First-principles data

optB86b-vdW run on CoPt2 in #71 finished: N(E) within ~0.2 eV of EF = 1.026 states/eV per atom, mean magnitude of the group velocity on the Fermi surface = 3.635 10⁵ m/s, spin polarization ratio near the Fermi energy = -38.84 %, largest local magnetic moment (spin contribution) = 1.914 μB
HSE12 run on 1T-NbTe2, +0.75% uniaxial strain parallel to [11-20] finished: N(E) within ~0.2 eV of EF = 0.490 states/eV per atom, mean magnitude of the group velocity on the Fermi surface = 5.839 10⁵ m/s
HSEsol run on Co7In in #225, same cell size and shape as Rh7In finished: N(E) within ~0.2 eV of EF = 0.486 states/eV per atom, spin polarization ratio near the Fermi energy = -63.96 %, largest local magnetic moment (spin contribution) = 2.040 μB
HSE03+SOC run on TaTiZnGa in #119 finished: N(E) within ~0.2 eV of EF = 0.502 states/eV per atom, mean magnitude of the group velocity on the Fermi surface = 4.825 10⁵ m/s
DFT (LDA) run on ε-TiO, -0.8% equibiaxial strain in (10-10) finished: N(E) within ~0.2 eV of EF = 0.141 states/eV per atom, E_strained − E_unstrained = 2.024 meV/atom, mean in-plane stress (negative in compression) = -4.175 GPa
r2SCAN+SOC run on Sr2NbO4 in #139, +2% uniaxial deformation along [110], cell otherwise fixed finished: N(E) within ~0.2 eV of EF = 0.432 states/eV per atom, E_strained − E_unstrained = 3.640 meV/atom, uniaxial stress σ (positive in tension) = 3.889 GPa
DFT-HSE06 run on Sr2Zn2In2Al3Ga in #5, same cell size and shape as Sr2Zn2In2Cd3Ga finished: N(E) within ~0.2 eV of EF = 0.283 states/eV per atom
DFT-r2SCAN run on MoCu3Al2 in #123 finished: N(E) within ~0.2 eV of EF = 0.175 states/eV per atom